We ran SevenNet-0 (machine-learned potential) on TaNi5 (F-43m) and found that its K_0 is 217 GPa.
We ran r2SCAN+D3(BJ) on InGa2PBi2 (P3m1) and found that its calculated bandgap energy is 0.00 eV.
We ran PBEsol+D3(BJ) on Mg2CdN2 (I4/mmm) (fixed Mg2ZnN2 cell) and found that its DOS within ~0.2 eV of E_F is 0.197 states/eV per atom.
We ran MS1 on Cs3RbCl4 (Cmmm) and found that its calculated bandgap energy is 5.57 eV.